Calculated properties

Within PET-OMat-S (machine-learned potential), rhombohedral sodium azide (at 6 GPa) is found to have a volume of 12.7 Å³/atom. LiZnF3 [Pm-3m, cubic] was studied in PET-OMAD-S (machine-learned potential), where its volume equals 12.5 Å³/atom.